- VGe2 (vanadium germanide) [P6_222]: r2SCAN meta-GGA electronic density of states near the Fermi level (within about 0.2 eV) 0.578 states/eV per atom
- WZn7 intermetallic [I4/mmm], fixed WNi7 cell: r2SCAN meta-GGA electronic density of states near the Fermi level (within about 0.2 eV) 0.169 states/eV per atom